Simulation summary

BiInO2 [P63/mmc] by r2SCAN+rVV10 → shear modulus 41 GPa, Young's modulus 111 GPa
Zr5BN4 [C2/m], (201) surface plane by r2SCAN → surface energy 1.91 J/m2
K3SnO3(NH2) [P-1] by HSE06 → calculated band gap 4.22 eV
NiPtGe2 [P21/m] by r2SCAN → density 11.11 g/cm³, energy above competing phases -12 meV/atom, cohesive energy 4.89 eV/atom, states at Fermi level 0.38 per eV per atom